Simulation summary

formula & case & method & remark & result \\
\hline
decomposition step of surface-bound cyclic CH(O)CHCHCHCHCH to cyclic CCH(O)CHCHCHCH plus adsorbed H on Ru(10-11) & - & harmonic transition-state theory on r²SCAN+rVV10//rev-vdW-DF2 & the same calculation in rev-vdW-DF2 missed its lab check on barriers & decadic logarithm of the forward rate coefficient in s⁻¹ at 200 °C 6.8; decadic logarithm of the forward rate coefficient in s⁻¹ at 300 °C 7.9; decadic logarithm of the forward rate coefficient in s⁻¹ at 400 °C 8.7; log10 of the reverse rate coefficient in s⁻¹ per surface site at 300 °C, for unit coverages of the reacting species 7.4 \\
N2H4* → 2 NH2* on Br-precovered Mo(110) (6.2 Br/nm²) & 1.12 nm² cell & harmonic transition-state theory on optB88-vdW//rev-vdW-DF2 & the same calculation in rev-vdW-DF2 missed its lab check on clean surfaces' barriers & decadic logarithm of the forward rate coefficient in s⁻¹ at 200 °C 8.8; decadic logarithm of the forward rate coefficient in s⁻¹ at 300 °C 9.6; decadic logarithm of the forward rate coefficient in s⁻¹ at 400 °C 10.2; log10 of the reverse rate coefficient in s⁻¹ per surface site at 300 °C, for unit coverages of the reacting species -13.6 \\
decomposition step of surface-bound cyclic CH2CH2CH2CH2CH2CH to cyclic CH2CH2CH2CH2CHCH plus adsorbed H on Rh(211) & - & harmonic transition-state theory on r²SCAN+rVV10//rev-vdW-DF2 & the same calculation in rev-vdW-DF2 missed its lab check on barriers; the slab's lower magnetic state isn't used & decadic logarithm of the forward rate coefficient in s⁻¹ at 200 °C 12.9; decadic logarithm of the forward rate coefficient in s⁻¹ at 300 °C 13.0; decadic logarithm of the forward rate coefficient in s⁻¹ at 400 °C 13.0; log10 of the reverse rate coefficient in s⁻¹ per surface site at 300 °C, for unit coverages of the reacting species 5.9 \\
reaction of adsorbed IrCl with adsorbed H to give adsorbed Ir and adsorbed HCl on the (111) surface of iridium & - & harmonic transition-state theory on RPBE//rev-vdW-DF2 & only an estimate, as no saddle converged & base-10 logarithm of the per-site forward rate constant in s⁻¹ at 200 °C and unit coverages -9.3; base-10 logarithm of the per-site forward rate constant in s⁻¹ at 300 °C and unit coverages -5.1; base-10 logarithm of the per-site forward rate constant in s⁻¹ at 400 °C and unit coverages -2.1; log10 of the reverse rate coefficient in s⁻¹ per surface site at 300 °C, for unit coverages of the reacting species 13.1 \\